Compound & Case & Theory & Remark & ΔE$_{max}$ of the proposed path vs. adsorbed reactant [eV] \\
\hline
H loss from cyclo[CH(O)CH$_2$CH$_2$CHCHCH$_2$CH$_2$CH]* to the surface, giving cyclo[CCH(O)CH$_2$CH$_2$CHCHCH$_2$CH$_2$]* + H*, on Ir(100) & - & RPBE//rev-vdW-DF2 & no saddle was found on the path & 0.03 \\
the reaction Co(CO)3(NO)* → Co(CO)2(NO)* + CO* on Co/Si-terminated CoSi(100) precovered with 3.4 CO per nm² & 1.17 nm² cell & r²SCAN+rVV10//rev-vdW-DF2 & the same calculation in rev-vdW-DF2 missed its lab check on clean surfaces' barriers; an adsorbed state may be short-lived; it may split as it lands; no saddle, as the path falls straight to the products; the slab's lower magnetic state isn't used; further bonds break past the saddle & 0.00 \\
MoCl$_5$(ads) → MoCl$_4$(ads) + Cl(ads) on Mo(321) at a Cl precoverage of 7.2 nm⁻² & 1.11 nm² cell & optB88-vdW//rev-vdW-DF2 & the same calculation in rev-vdW-DF2 missed its lab check on clean surfaces' barriers; the layer rearranges into a higher form than its reference, and a lower one may exist; the barrier may be too high, as the path starts above the reactants' lowest state; no saddle was found on the path & 0.32 \\
the reaction Zr(cyclo[CCHCHCHCH])(CH3)2(Cp)* → Zr(CH3)2(Cp)* + cyclo[CCHCHCHCH]* on Al-terminated D023-ZrAl3(110) & - & r²SCAN+rVV10//rev-vdW-DF2 & the same calculation in rev-vdW-DF2 missed its lab check; no saddle was found on the path & 0.18 \\